At the DFT (PBEsol) level, YS₂ [C2/m] shows a lowest zone-center optical phonon frequency (negative if imaginary) of 85.08 1/cm.